{"compound": "alpha-quartz GeO2", "system": "(0001) face, 7.6 Å film", "method": "PBE+D3(BJ)", "surface formation energy [J/m²]": 1.10}
{"compound": "IrCoAl2", "space_group": "P4/mmm", "system": "(110) surface, 6.2 Å film", "method": "GGA-PBEsol", "surface formation energy [J/m²]": 2.36}
{"compound": "CaIn2", "space_group": "P63/mmc", "system": "(11-20) face, 4.9 Å film", "method": "GGA-PBEsol", "surface formation energy [J/m²]": 0.86}
{"compound": "2H-GaSb", "system": "(10-10) face, 14.9 Å film", "method": "LAK", "remark": "doubtful: it includes the strain energy of another functional's geometry", "surface formation energy [J/m²]": 0.46}
{"compound": "ordered W0.5Mo0.5Si2", "space_group": "C2/m", "system": "(100) face, 15.6 Å film", "method": "AM05", "remark": "doubtful: it includes the strain energy of another functional's geometry", "surface formation energy [J/m²]": 2.87}
{"compound": "CoNiB2", "space_group": "Pmc21", "system": "(010) face, 3.9 Å film", "method": "PET-OMat-S (machine-learned potential)", "surface formation energy [J/m²]": 2.29}
{"compound": "PdAu", "space_group": "Pm-3m", "system": "(110) surface, 11.4 Å film", "method": "GGA-PBE", "surface formation energy [J/m²]": 1.13}
{"compound": "C40 NbSi2", "system": "(0001) face, 11.0 Å film", "method": "GGA-PBE", "surface formation energy [J/m²]": 2.29}
{"compound": "NiIn2", "space_group": "I4/mcm", "system": "(101) surface, 8.4 Å film", "method": "r²SCAN", "remark": "doubtful: it includes the strain energy of another functional's geometry", "surface formation energy [J/m²]": 0.79}
{"compound": "K2TiF6", "space_group": "P-3m1", "system": "(10-10) face, 9.9 Å film", "method": "r2SCAN+D3(BJ)-ATM", "remark": "doubtful: it includes the strain energy of another functional's geometry", "surface formation energy [J/m²]": 0.32}
{"compound": "AlNbO4", "space_group": "Pbcn", "system": "(010) surface, 16.9 Å film", "method": "GGA-PBEsol", "surface formation energy [J/m²]": 1.19}
{"compound": "ordered In0.5Ga0.5Sb", "space_group": "P3m1", "system": "(11-20) face, 9.1 Å film", "method": "GGA-PBE", "surface formation energy [J/m²]": 0.30}
{"compound": "TaInSe2", "space_group": "P-6m2", "system": "(11-20) face, 10.2 Å film", "method": "PET-OMAD-S (machine-learned potential)", "surface formation energy [J/m²]": 0.85}
{"compound": "rock-salt InN", "space_group": "Fm-3m", "system": "(110) face, 8.2 Å film", "method": "r²SCAN", "surface formation energy [J/m²]": 1.86}
{"compound": "Ga2Se3", "space_group": "P6122", "system": "(0001) face, 12.8 Å film", "method": "GGA-PBEsol", "surface formation energy [J/m²]": 0.11}
{"compound": "cubic RuTe2", "system": "(001) face, 12.8 Å film", "method": "r2SCAN+rVV10", "remark": "doubtful: it includes the strain energy of another functional's geometry", "surface formation energy [J/m²]": 1.11}
{"compound": "α-Ga2O3", "system": "(0001) face, 6.7 Å film", "method": "RPBE+D3", "remark": "doubtful: it includes the strain energy of another functional's geometry", "surface formation energy [J/m²]": 1.73}
{"compound": "Nb2WMo2", "space_group": "Fmm2", "system": "(010) face, 4.6 Å film", "method": "GGA-PBEsol", "remark": "doubtful: it includes the strain energy of another functional's geometry", "surface formation energy [J/m²]": 3.00}
{"compound": "Hf2TiN3", "space_group": "I4/mmm", "system": "(001) surface, 13.5 Å film", "method": "PET-OMAD-S (machine-learned potential)", "surface formation energy [J/m²]": 1.15}
{"compound": "scheelite HfGeO4", "system": "(001) face, 10.5 Å film", "method": "GGA-PBEsol", "surface formation energy [J/m²]": 1.13}
{"compound": "Fe2VN3", "space_group": "P3m1", "system": "(11-20) face, 6.0 Å film", "method": "GGA-PBEsol", "surface formation energy [J/m²]": 1.73}
{"compound": "NiCu2", "space_group": "Immm", "system": "(010) face, 8.8 Å film", "method": "GGA-PBEsol", "surface formation energy [J/m²]": 2.12}
{"compound": "PbF2", "space_group": "P41212", "system": "(001) surface, 12.1 Å film", "method": "SevenNet-0 (machine-learned potential)", "surface formation energy [J/m²]": 0.26}
{"compound": "InAlPAs", "space_group": "R3m", "system": "(11-20) face, 6.2 Å film", "method": "PBEsol+D3", "remark": "doubtful: it includes the strain energy of another functional's geometry", "surface formation energy [J/m²]": 0.89}